DFT results

Calculations on a surface Hf atom (bonded to 6 O, and to Cl of the adsorbate; 1.3 Å below the adsorbate-free surface's top heavy atom; one of 3 alike) beside the adsorbed product of the step SiCl4 → SiCl3* + Cl* on bare monoclinic HfO2(-111) (coverage 0.76 per nm²) with HSE06 ΔSCF on r2SCAN+rVV10 geometries (remark: its lab check passed, but had no case like this; its calibration, in a metal, may not carry over; the product may have lower forms; less sure for a transition metal in a compound) yield a core-level Hf 4f7/2 binding energy (from the vacuum level of the adsorbate-free surface, calibrated to one measured line) of 21.63 eV.